First-principles data

barium manganese cobalt phosphide (BaMnCoP2) (I-4m2), (100) facet, d_slab = 3.8 Å / DFT (PBEsol) / magnetization M: 0.8 Bohr magnetons per atom
manganese silver selenide (MnAg3Se4) (I-42m), (100) facet, d_slab = 11.7 Å / r²SCAN+rVV10 / magnetization M: 0.3 Bohr magnetons per atom
intermetallic Mn2Fe3Co2, (110) slab, thickness ≈ 11 Å, indices referred to the ordered cell, Ni substituted for the outermost Co / DFT (PBEsol) / magnetization M: 1.8 Bohr magnetons per atom
intermetallic FeCo4, (0001) slab, approx. thickness: 8 Å, orientation: {111} (parent cubic basis), substitution: Ni for outermost Co / LDA (VWN) / magnetization M: 1.6 Bohr magnetons per atom